DFT results

* ordered Sc0.5Ga0.5N [P3m1, No. 156], O_i^{0} center, 36-atom host supercell, chemical potentials taken from the elemental phases: DFT (PBEsol) defect formation energy -0.5 eV
* 4H-SiC [P63mc], (10-10) surface, 8.0 Å film, hydrogen-capped: HSE06 hybrid DFT E_vac − E_VBM 5.7 eV
* gamma-InSe [R3m]: PET-OMAD-S+D3(BJ) (machine-learned potential) V/N 27 Å^3/atom
* Pt2S2SeTe [Cm, No. 8]: DFT-LDA lattice constant a 11.41 angstrom, b lattice parameter 3.719 angstrom, c 6.439 angstrom, calculated density 9.648 g/cm3, average nearest-neighbour interatomic distance 2.447 angstrom, conventional unit cell angle β 123.6 degrees
* Pb2FeTaO6 (lead ferrotantalate) [Fm-3m, No. 225], V_Pb^{0} center, supercell of 40 atoms: r2SCAN meta-GGA (remark: not the ground state) total magnetic moment per cell 18 μB, maximum site-projected spin moment 3.705 μB
* CdHg2Te3 [Imm2, No. 44], (010) facet, 20.7 Å thick film: DFT (PBE) conduction band minimum below the vacuum level 4.6 eV
* Mo2S3Te [P21/m], sheet, 1 layer: PBE+D3(BJ) cleavage energy E_cl 0.5 J m-2
* ZrTiS3Se [P3m1], Cl substituting for Se, 1 in 4: rev-vdW-DF2 calculated HOMO-LUMO energy gap ΔE_HL 0.000 eV
* TiNi3As4 [P-3m1, No. 164], Hf_Ti center, sublattice concentration 1/4: PET-OMat-S (machine-learned potential) substitutional energy 0.0 eV
* Pb2ZrTiO6 [Amm2]: DFT-LDA directionally averaged hole effective mass (harmonic mean) 0.586 m₀
* NiSi, (001) film, about 8 Å thick, with Al for the outermost Si: DFT-LDA near-Fermi-level density of states (DOS, window half-width ≈ 0.2 eV) 0.435 states/eV per atom
* InN (indium(III) nitride), (11-20) facet, 9.0 Å thick film: LAK conduction band minimum below the vacuum level 4.9 eV; vs measured: InN (P63mc): electron affinity = 5.7 eV